{"compound": "rhombohedral Cu₄P₂Sr", "space_group": "R3̄m, No. 166", "method": "r2SCAN meta-GGA", "ΔH_f [eV atom⁻¹]": -0.47}
{"compound": "triclinic Cl₇Cu₂Nb", "space_group": "P1, No. 1", "method": "r²SCAN+D4", "ΔH_f [eV atom⁻¹]": -1.18}
{"compound": "tetragonal BaBiRa", "space_group": "I4/mmm, No. 139", "method": "r²SCAN+rVV10", "ΔH_f [eV atom⁻¹]": -0.91}
{"compound": "hexagonal Au₄BaNa", "space_group": "P6/mmm, No. 191", "method": "r2SCAN meta-GGA", "ΔH_f [eV atom⁻¹]": -0.55}
{"compound": "cubic ErMgZn₂", "space_group": "Fm3̄m, No. 225", "method": "r2SCAN meta-GGA", "ΔH_f [eV atom⁻¹]": -0.37}
{"compound": "orthorhombic LuS₃Y", "space_group": "Cmcm, No. 63", "method": "r2SCAN meta-GGA", "ΔH_f [eV atom⁻¹]": -2.35}
{"compound": "monoclinic OSb₂Se₂", "space_group": "P2₁/m, No. 11", "method": "vdW-DF-cx", "ΔH_f [eV atom⁻¹]": -0.57}
{"compound": "trigonal K₂O₇Sn₂Zr₂", "space_group": "P3̄, No. 147", "method": "r2SCAN meta-GGA", "ΔH_f [eV atom⁻¹]": -2.47}
{"compound": "trigonal Hg₃Mg₄P₂", "space_group": "P3̄m1, No. 164", "method": "DFT (PBEsol)", "ΔH_f [eV atom⁻¹]": -0.23}
{"compound": "cubic H₆MgOsY", "space_group": "F4̄3m, No. 216", "method": "r2SCAN meta-GGA", "ΔH_f [eV atom⁻¹]": -0.43}
{"compound": "CsTl3I4", "space_group": "R-3m", "method": "r2SCAN meta-GGA", "ΔH_f [eV atom⁻¹]": -1.00}
{"compound": "forsterite (Mg₂O₄Si)", "space_group": "Pnma, No. 62", "lab value": "formation enthalpy = -2174 kJ/mol (298 K)", "method": "r2SCAN meta-GGA", "ΔH_f [eV atom⁻¹]": -3.09}
{"compound": "cubic ordered Cs₀.₅K₁.₅Se", "space_group": "Pn3̄m, No. 224", "method": "r²SCAN+rVV10", "ΔH_f [eV atom⁻¹]": -1.25}
{"compound": "anglesite (O₄PbS)", "lab value": "formation enthalpy = -920 kJ/mol (anglesite, 298 K)", "method": "HSE06 hybrid DFT", "ΔH_f [eV atom⁻¹]": -1.48}
{"compound": "orthorhombic CHAsO", "space_group": "Cmc2₁, No. 36", "method": "optB86b-vdW", "ΔH_f [eV atom⁻¹]": -0.10}
{"compound": "ZrTi2O6", "space_group": "P42/mnm", "method": "r2SCAN meta-GGA", "ΔH_f [eV atom⁻¹]": -3.41}
{"compound": "tetragonal AcIn₂La₅", "space_group": "I4/mmm, No. 139", "method": "DFT (PBEsol)", "ΔH_f [eV atom⁻¹]": -0.30}
{"compound": "TiRh", "space_group": "P4/mmm", "lab value": "TiRh (phase not stated): formation enthalpy = -143 kJ/mol (calorimetry at 1400 K, high-temperature mixing calorimetry)", "method": "r2SCAN meta-GGA", "ΔH_f [eV atom⁻¹]": -0.79}
{"compound": "cubic O₃TlW", "space_group": "Pm3̄m, No. 221", "method": "DFT (PBEsol)", "ΔH_f [eV atom⁻¹]": -1.68}
{"compound": "orthorhombic ordered Sn₀.₅Ge₀.₅S", "space_group": "Pmn2₁, No. 31", "method": "r²SCAN+rVV10", "ΔH_f [eV atom⁻¹]": -0.39}
{"compound": "tetragonal Au₃SiTl", "space_group": "P4/nmm, No. 129", "method": "r2SCAN meta-GGA", "ΔH_f [eV atom⁻¹]": -0.04}
{"compound": "trigonal Cs₂F₆S", "space_group": "P3̄m1, No. 164", "method": "r²SCAN+rVV10", "ΔH_f [eV atom⁻¹]": -2.30}
{"compound": "rhombohedral AgH₃Li₄", "space_group": "R3̄m, No. 166", "method": "optB86b-vdW", "ΔH_f [eV atom⁻¹]": -0.37}
{"compound": "tetragonal O₆RbTeV", "space_group": "P4₁, No. 76", "method": "r2SCAN meta-GGA", "ΔH_f [eV atom⁻¹]": -1.86}
{"compound": "orthorhombic BiBrI₂", "space_group": "Pnma, No. 62", "method": "r²SCAN+D3", "ΔH_f [eV atom⁻¹]": -0.58}
{"compound": "tetragonal Ru₃Ta₄V", "space_group": "P4/mmm, No. 123", "method": "r²SCAN+rVV10", "ΔH_f [eV atom⁻¹]": -0.40}
{"compound": "rhombohedral AlInSi₂Te₆", "space_group": "R3, No. 146", "method": "r²SCAN+rVV10", "ΔH_f [eV atom⁻¹]": -0.31}
{"compound": "monoclinic Co₂GeO₆", "space_group": "C2/m, No. 12", "method": "r2SCAN meta-GGA", "ΔH_f [eV atom⁻¹]": -1.30}
{"compound": "hexagonal AgCs₃O", "space_group": "P6₃/mmc, No. 194", "method": "HSE06 hybrid DFT", "ΔH_f [eV atom⁻¹]": -0.57}
{"compound": "monoclinic Br₂Pd", "space_group": "C2/m, No. 12", "lab value": "Br2Pd (P21/c): formation enthalpy = -104.6 kJ/mol (single crystal, 298 K)", "method": "r²SCAN+rVV10", "ΔH_f [eV atom⁻¹]": -0.37}
{"compound": "hexagonal BaNiP", "space_group": "P6̄m2, No. 187", "method": "r2SCAN meta-GGA", "ΔH_f [eV atom⁻¹]": -0.85}
{"compound": "tetragonal Hg₂InLi", "space_group": "P4/mmm, No. 123", "method": "r²SCAN+rVV10", "ΔH_f [eV atom⁻¹]": -0.20}